Calculations on Hg2Ge2AsP3 (C2) with DFT-r2SCAN yield a hydrostatic bulk modulus of 70.6 GPa.